{"compound": "Rh(C5H7O2)(CO)2 adsorbed on rhodium (111)", "system": "acac: acetylacetonate", "method": "RPBE//rev-vdW-DF2", "remark": "the same calculation in rev-vdW-DF2 missed its lab check", "E_ads (negative if bound) [eV]": -0.67, "ΔE_form (ref. Rh(s), CH4(g), H2O(g), H2(g)) [eV]": 9.73}
{"compound": "CH3NHCHC adsorbed on the Ni (111) facet", "method": "r2SCAN+rVV10//rev-vdW-DF2", "remark": "the same calculation in rev-vdW-DF2 missed its lab check", "formation energy w.r.t. CH4(g) + NH3(g) + H2(g) [eV]": 3.23}